First-principles data

## NaZn2GaSe4 [I-4]
r²SCAN+rVV10 results
remark: the crystal is unstable
−ΔE_rxn for O2 uptake: 5.63 eV per molecule

## (101)-oriented tetragonal Ga4Ti2Dy surface [I4/mmm]
DFT (r2SCAN) results
E_vac − EF: 4.48 eV